{"compound": "Nb2Hf2CN3", "space_group": "P2/m, no. 10", "system": "(110) face, d_slab = 10.7 Å", "method": "r2SCAN", "surface energy [J/m²]": 2.15}
{"compound": "barium strontium chromium oxide BaSrCrO4", "space_group": "P21/m, no. 11", "system": "(010) face, d_slab = 11.5 Å", "method": "SevenNet-l3i5 (machine-learned potential)", "surface energy [J/m²]": 0.41}
{"compound": "TaRu5", "space_group": "P-62m", "system": "(10-10) surface, 8.2 Å film", "method": "MACE-MPA-0 (machine-learned potential)", "surface energy [J/m²]": 2.81}
{"compound": "AuCuRb2Cl2Br4", "space_group": "I4/mmm, no. 139", "system": "(100) face, d_slab = 7.4 Å", "method": "HSE06", "remark": "doubtful: it includes the strain energy of another functional's geometry", "surface energy [J/m²]": 0.09}
{"compound": "Ga3As2Sb", "space_group": "Cmc21", "system": "(110) surface, 12.1 Å film", "method": "SCAN+rVV10", "remark": "doubtful: it includes the strain energy of another functional's geometry", "surface energy [J/m²]": 0.64}
{"compound": "intermetallic Sr4IrPd", "space_group": "C2/c, no. 15", "system": "(001) face, d_slab = 6.4 Å", "method": "PBEsol", "surface energy [J/m²]": 0.38}
{"compound": "intermetallic MoIr", "space_group": "P4/mmm, no. 123", "system": "(110) face, d_slab = 5.8 Å", "method": "r2SCAN", "surface energy [J/m²]": 3.43}
{"compound": "YAgS2", "space_group": "P2/m", "system": "(100) surface, 19.4 Å film", "method": "N12", "remark": "doubtful: it includes the strain energy of another functional's geometry", "surface energy [J/m²]": 0.26}
{"compound": "YSc2InN4", "space_group": "Imma", "system": "(110) surface, 9.2 Å film", "method": "SevenNet-l3i5 (machine-learned potential)", "surface energy [J/m²]": 0.85}
{"compound": "Sc3SiTe2", "space_group": "C2/m, no. 12", "system": "(010) face, d_slab = 6.0 Å", "method": "LDA", "remark": "doubtful: it includes the strain energy of another functional's geometry", "surface energy [J/m²]": 1.62}
{"compound": "NbPd", "space_group": "P4/mmm", "system": "(110) surface, 7.9 Å film", "method": "r2SCAN", "surface energy [J/m²]": 2.32}
{"compound": "Al3GaAsSb3", "space_group": "P3m1, no. 156", "system": "(11-20) face, d_slab = 8.5 Å", "method": "LDA", "remark": "doubtful: it includes the strain energy of another functional's geometry", "surface energy [J/m²]": 0.59}
{"compound": "zirconium nickel germanide ZrNiGe", "space_group": "Pnma, no. 62", "system": "(001) face, d_slab = 7.3 Å", "method": "PET-OMAD-S (machine-learned potential)", "surface energy [J/m²]": 2.36}
{"compound": "Na2CrF4", "space_group": "P21/c", "system": "(010) surface, 4.7 Å film", "method": "r2SCAN+rVV10", "surface energy [J/m²]": 0.42}
{"compound": "intermetallic NbW2Mo", "space_group": "Fm-3m, no. 225", "system": "(110) face, d_slab = 4.5 Å", "method": "MACE-MPA-0 (machine-learned potential)", "surface energy [J/m²]": 2.78}
{"compound": "intermetallic FeCo2Pt3Ni2", "space_group": "P4mm, no. 99", "system": "(110) face, d_slab = 3.8 Å", "method": "r2SCAN", "surface energy [J/m²]": 2.15}
{"compound": "titanium cobalt nickel silicide TiCo2NiSi2", "space_group": "P21/m, no. 11", "system": "(010) face, d_slab = 5.4 Å", "method": "MACE-MPA-0 (machine-learned potential)", "surface energy [J/m²]": 2.30}
{"compound": "gallium arsenide", "space_group": "P42/mnm, no. 136", "system": "(100) face, d_slab = 6.9 Å", "method": "Tersoff (force field)", "surface energy [J/m²]": 0.65, "lab value": "GaAs (F-43m): surface energy = 0.76 J/m² (single crystal, (110) face, double cantilever beam)"}
{"compound": "TlInF3", "space_group": "I4/mmm", "system": "(100) surface, 8.6 Å film", "method": "PBEsol", "surface energy [J/m²]": 0.27}
{"compound": "intermetallic Ta2Nb", "space_group": "I4/mmm, no. 139", "system": "(100) face, d_slab = 6.6 Å", "method": "r2SCAN", "surface energy [J/m²]": 2.83}
{"compound": "Ga2In2P3As", "space_group": "Cm, no. 8", "system": "(010) face, d_slab = 10.1 Å", "method": "r2SCAN", "surface energy [J/m²]": 0.62}
{"compound": "cadmium sulfide", "space_group": "Pmmn, no. 59", "system": "(010) face, d_slab = 19.1 Å", "method": "r2SCAN", "surface energy [J/m²]": 0.30}
{"compound": "intermetallic Fe2PtNi", "space_group": "I-4m2, no. 119", "system": "(100) face, d_slab = 3.7 Å", "method": "HSEsol", "remark": "doubtful: it includes the strain energy of another functional's geometry", "surface energy [J/m²]": 2.22}
{"compound": "InTeS2", "space_group": "R-3m, no. 166", "system": "(11-20) face, d_slab = 3.8 Å", "method": "r2SCAN", "surface energy [J/m²]": 0.22}